DFT results

According to HSEsol, Sr₂Cu₂Cr₂TeS₅ (space group Pm) (using the Ba₂Cu₂Cr₂TeS₅ cell parameters) has a computed band gap Eg of 1.09 eV.
At the LDA (VWN) level, AgYPo₂ (space group R3̄m) shows an electron band mass of 0.41 m0.
According to r2SCAN, MoRh₆Sn (space group P4/mmm) has a volume per atom of 14.6 Å³/atom.
At the LAK level, PdPt₃Sn₈ (space group Pm3̄m) (remark: doubtful: it includes the strain energy of another functional's geometry) shows a formation energy from the elements of -0.29 eV atom⁻¹.